First-principles data

| crystal | symmetry | case | theory | result |
|---|---|---|---|---|
| Ca2Rh3Co2B4 | Fmmm, no. 69 | - | DFT (r2SCAN) | electron-phonon coupling constant λ 0.459; electrons' mean free path at 300 K 6.475 nm |
| PtNi3O6 | R3, no. 146 | (0001) biaxial strain, ε = +3% | r²SCAN+rVV10 | largest spin moment on one atom 1.611 μB; energy relative to the unstrained cell 18.71 meV/atom; mean in-plane stress, positive in tension 10.26 GPa |